First-principles data

[r²SCAN+rVV10] UY2Na3Te6 [C2/m]: nearest neighbours (Y–Te) = 3.09 Å, nearest neighbours (U–Te) = 3.16 Å, nearest neighbours (Na–Te) = 3.18 Å
[r2SCAN meta-GGA] Zn5CuLa2 [Cmcm]: nearest neighbours (Cu–Zn) = 2.50 Å, nearest neighbours (Zn–Zn) = 2.52 Å, nearest neighbours (La–Zn) = 3.13 Å
[r²SCAN+rVV10] Ba6AsP2Cl3 [C2/m]: nearest neighbours (Ba–P) = 3.17 Å, nearest neighbours (Ba–As) = 3.22 Å, nearest neighbours (Ba–Cl) = 3.34 Å
[r²SCAN+rVV10] C9H12CuN4O6 [P-1]: nearest neighbours (O–H) = 0.97 Å, nearest neighbours (C–H) = 1.08 Å, nearest neighbours (C–O) = 1.23 Å, nearest neighbours (C–N) = 1.32 Å, nearest neighbours (Cu–N) = 1.97 Å
[r2SCAN meta-GGA] WCa2SrO6 [R3]: nearest neighbours (W–O) = 1.90 Å, nearest neighbours (Ca–O) = 2.25 Å, nearest neighbours (Sr–O) = 2.37 Å
[r2SCAN meta-GGA] GaRh3V12 [Pmmm]: nearest neighbours (V–V) = 2.31 Å, nearest neighbours (V–Rh) = 2.63 Å, nearest neighbours (V–Ga) = 2.65 Å
[r2SCAN meta-GGA] ScAlSi [Pnma]: nearest neighbours (Al–Si) = 2.54 Å, nearest neighbours (Sc–Si) = 2.77 Å
[r2SCAN meta-GGA] Ag3PtBa2 [Fmmm]: nearest neighbours (Pt–Ag) = 2.73 Å, nearest neighbours (Ba–Pt) = 3.42 Å, nearest neighbours (Ba–Ag) = 3.48 Å
[r²SCAN+rVV10] PaMnKSe4 [P21/m]: nearest neighbours (Mn–Se) = 2.42 Å, nearest neighbours (Pa–Se) = 2.78 Å, nearest neighbours (K–Se) = 3.13 Å
[r2SCAN meta-GGA] ZnRu6Si5 [Immm]: nearest neighbours (Ru–Si) = 2.50 Å, nearest neighbours (Ru–Zn) = 2.56 Å
[r2SCAN meta-GGA] BiMg4 [I4/m]: nearest neighbours (Mg–Mg) = 3.17 Å, nearest neighbours (Mg–Bi) = 3.24 Å
[r2SCAN meta-GGA] Ga2La5 [Ibam]: nearest neighbours (La–Ga) = 3.14 Å
[r²SCAN+rVV10] C14H18ClN3O4 [P-1]: nearest neighbours (H–Cl) = 1.99 Å
[r2SCAN meta-GGA] PtPd4FeP [P4/mmm]: nearest neighbours (Pd–P) = 2.41 Å, nearest neighbours (Fe–Pt) = 2.74 Å
[r²SCAN+rVV10] Ag3Te2 [P4mm]: nearest neighbours (Ag–Te) = 2.80 Å
[r²SCAN+U] CoK2F5 [Pmmm]: nearest neighbours (Co–F) = 1.89 Å, nearest neighbours (K–F) = 2.85 Å
[r2SCAN meta-GGA] NbTiHf [C2/m]: nearest neighbours (Nb–Nb) = 2.69 Å, nearest neighbours (Ti–Ti) = 2.80 Å, nearest neighbours (Hf–Ti) = 2.98 Å
[r²SCAN+rVV10] Zr7K2Cl18 [P-1]: nearest neighbours (Zr–Cl) = 2.48 Å, nearest neighbours (K–Cl) = 3.42 Å
[r²SCAN+rVV10] As2TeI [R-3m]: nearest neighbours (As–As) = 2.60 Å, nearest neighbours (As–Te) = 2.77 Å, nearest neighbours (As–I) = 3.00 Å
[r2SCAN meta-GGA] Mg3Ni9GeC2 [P-3m1]: nearest neighbours (Ni–C) = 1.83 Å, nearest neighbours (Ni–Ge) = 2.33 Å, nearest neighbours (Mg–Ni) = 2.57 Å
[r²SCAN+rVV10] C8H8N4O2 [P-1]: nearest neighbours (H–O) = 1.00 Å, nearest neighbours (H–N) = 1.02 Å, nearest neighbours (C–H) = 1.08 Å, nearest neighbours (C–O) = 1.25 Å, nearest neighbours (C–N) = 1.31 Å, nearest neighbours (C–C) = 1.38 Å
[r2SCAN meta-GGA] Au5Ba2Ge2 [P4/mmm]: nearest neighbours (Au–Ge) = 2.50 Å, nearest neighbours (Ba–Au) = 3.37 Å
[r²SCAN+rVV10] C12H14CoF2N2O8 [C2/m]: nearest neighbours (Co–O) = 2.09 Å
[r²SCAN+U] CoNiZnF6 [P-31c]: nearest neighbours (Ni–F) = 2.03 Å, nearest neighbours (Zn–F) = 2.03 Å, nearest neighbours (Co–F) = 2.04 Å
[r²SCAN+rVV10] Y3CTe2 [C2/c]: nearest neighbours (Y–C) = 2.48 Å, nearest neighbours (Y–Te) = 3.04 Å
[r²SCAN+rVV10] Sn6Te5S [C2/m]: nearest neighbours (Sn–S) = 2.97 Å, nearest neighbours (Sn–Te) = 3.11 Å
[r2SCAN meta-GGA] SnV6Ge [Pm-3]: nearest neighbours (V–V) = 2.31 Å, nearest neighbours (V–Ge) = 2.68 Å, nearest neighbours (V–Sn) = 2.73 Å
[r2SCAN meta-GGA] CoEuN3 [C2/m]: nearest neighbours (N–N) = 1.17 Å, nearest neighbours (Co–N) = 1.68 Å, nearest neighbours (Eu–N) = 2.43 Å
[r2SCAN meta-GGA] SnZnRuNi [F-43m]: nearest neighbours (Ni–Sn) = 2.65 Å, nearest neighbours (Ru–Zn) = 2.65 Å
[r2SCAN meta-GGA] PdCa2P3 [P21/c]: nearest neighbours (P–P) = 2.18 Å, nearest neighbours (Pd–P) = 2.35 Å, nearest neighbours (Ca–P) = 2.90 Å
[r²SCAN+U] PuSrO2Br [P21/m]: nearest neighbours (Pu–O) = 2.16 Å, nearest neighbours (Sr–O) = 2.41 Å, nearest neighbours (Pu–Br) = 3.19 Å
[r2SCAN meta-GGA] Ga2Au7Ba2 [C2/m]: nearest neighbours (Au–Ga) = 2.47 Å, nearest neighbours (Ba–Au) = 3.38 Å